Calculated properties

When lattice diffusion of Co in fcc Rh is calculated with PBEsol (remark: the same calculation in r2SCAN missed its lab check), the migration barrier of the pair of substitutional Co and a vacancy on Rh sites is 1.74 eV.